When a Ga atom (bonded to 5 O; 2.42 Å from the defect) at interstitial H (charge -1; as H on metal; nearest metals In at 1.7 Å, Ga at 2.4 Å, In at 2.6 Å, In at 3.1 Å and In at 3.2 Å) in InGaZnO<sub>4</sub> (amorphous) is calculated with r2SCAN (remark: not checked against measurements; a learned potential made the glass; usually not the lowest form at this charge; without the cell's charged background, about 0.2 eV higher per unit of positive charge; with the core hole its sign may differ), the initial-state Ga 1s binding-energy shift (relative to its element's mean in the defect-free film) is -0.07 eV and the initial-state Ga 1s binding-energy shift (relative to the same atom without the defect) is -0.17 eV.